Calculated properties

tetragonal At₄Ba₄Cl₃F (I-42m) by HSE06+D3 → average volume per atom 35.4 A^3/atom
trigonal C₄Si₄SnTa (P3m1) by r2SCAN-L → average volume per atom 12.9 A^3/atom